First-principles data

Crystal	Space group	Method	Result
Pd8Mn2Sb	C2/m	r2SCAN	average QTAIM charge of Mn 0.91 e; average QTAIM charge of Pd -0.31 e; average QTAIM charge of Sb 0.64 e
Bi2CdCs4	R-3m	r2SCAN+rVV10	average QTAIM charge of Cs 0.69 e; average QTAIM charge of Cd -0.18 e; average QTAIM charge of Bi -1.29 e
Mg4Ir2InGe	P-6m2	r2SCAN	average QTAIM charge of Mg 1.54 e; average QTAIM charge of Ir -2.94 e; average QTAIM charge of In 0.00 e; average QTAIM charge of Ge -0.31 e
Cs2UI5Br	Cm	r2SCAN+U	average QTAIM charge of Cs 0.86 e; average QTAIM charge of U 2.06 e; average QTAIM charge of I -0.63 e; average QTAIM charge of Br -0.65 e
Sc2FePd9	P4/mmm	r2SCAN	average QTAIM charge of Sc 1.66 e; average QTAIM charge of Fe 0.84 e; average QTAIM charge of Pd -0.46 e
Cu4Ca2AsP3	P-4m2	r2SCAN	average QTAIM charge of Ca 1.43 e; average QTAIM charge of Cu 0.10 e; average QTAIM charge of As -0.42 e; average QTAIM charge of P -0.96 e
PbSc4C2S	P-6m2	r2SCAN	average QTAIM charge of Sc 1.71 e; average QTAIM charge of Pb -1.00 e; average QTAIM charge of C -2.22 e; average QTAIM charge of S -1.40 e
RbUF5	P21/c	r2SCAN+U	average QTAIM charge of Rb 0.93 e; average QTAIM charge of U 2.91 e; average QTAIM charge of F -0.77 e
NaTi2N3	Cmcm	r2SCAN	average QTAIM charge of Na 0.84 e; average QTAIM charge of Ti 2.03 e; average QTAIM charge of N -1.63 e
Ca2Al	C2/m	r2SCAN	average QTAIM charge of Ca 0.90 e; average QTAIM charge of Al -1.80 e
CrIn3F6	P4/mnc	r2SCAN+U	average QTAIM charge of In 0.94 e; average QTAIM charge of Cr 2.03 e; average QTAIM charge of F -0.81 e
NaBaAgSnSe4	I-4	r2SCAN+rVV10	average QTAIM charge of Na 0.84 e; average QTAIM charge of Ag 0.30 e; average QTAIM charge of Ba 1.50 e; average QTAIM charge of Sn 1.28 e; average QTAIM charge of Se -0.98 e
Ga3IrCa3Ge2	P-62m	r2SCAN	average QTAIM charge of Ca 1.34 e; average QTAIM charge of Ir -1.56 e; average QTAIM charge of Ga 0.07 e; average QTAIM charge of Ge -1.34 e
Zn2Rh2Ca	P4/mbm	r2SCAN	average QTAIM charge of Ca 1.29 e; average QTAIM charge of Rh -0.85 e; average QTAIM charge of Zn 0.20 e
RuNi3Sc4	P4/mmm	r2SCAN	average QTAIM charge of Sc 1.48 e; average QTAIM charge of Ni -1.42 e; average QTAIM charge of Ru -1.66 e
GaTeF	Pm	r2SCAN+rVV10	average QTAIM charge of Ga 1.08 e; average QTAIM charge of Te -0.31 e; average QTAIM charge of F -0.77 e